Simulation summary

Crystal, Symmetry, System, Method, Result
tetragonal Ba2IrO4, I4/mmm, "neutral oxygen vacancy (V_{O}), O-rich conditions", r²SCAN, formation energy 3.22 eV
orthorhombic cesium nitrate, Pmmn, (121) slab, r2SCAN+rVV10, surface energy 0.28 J/m²
rhombohedral LaBiO3, R-3m, -, r2SCAN+U, formation energy -2.58 eV per atom
KZn4Ga, P-6m2, -, r2SCAN+rVV10, volume 18.8 Å³ per atom
tetragonal Ca3Be4P4F2, I4/mmm, -, r²SCAN, magnetic moment 0.00 μB per atom
monoclinic CaMg9Si10As20, C2, -, "the study of doping limits (r2SCAN, against HSE06's band edges)", n-type doping limit below the conduction-band bottom 0.57 eV; p-type doping limit above the valence-band top 0.60 eV; lower doping limit 0.57 eV
Sn2W3O8, R3m, -, HSEsol, calculated band gap 2.31 eV
hexagonal AgRhS2, P63/mmc, -, r2SCAN+rVV10, bulk modulus 102 GPa
rhombohedral Mg9Zn3GeSe13, R3, -, r²SCAN, density 3.75 g/cm³; energy above competing phases 51 meV/atom; cohesive energy 3.36 eV/atom
Ni2Cu2Zn3Ge, P4/mmm, -, r2SCAN+rVV10, density 8.85 g/cm³; cohesive energy 3.55 eV/atom; states at Fermi level 0.341 per eV per atom
CsGdF4, Pnma, -, HSE, calculated least direct gap 8.96 eV
monoclinic Ta11WB6, Cm, -, r²SCAN, volume 13.4 Å³ per atom